Calculated properties

When SiHMe3 adsorbed on bare Ta(110) (coverage 0.81 per nm², intact) is calculated with r²SCAN+rVV10 (remark: at best metastable, as a reacted form is lower in r2SCAN+rVV10), the shortest bond from adsorbate H to surface Ta is 1.95 Å, the largest change in Si-H bond length on adsorption is 0.050 Å and the largest change in Si-C bond length on adsorption is -0.011 Å.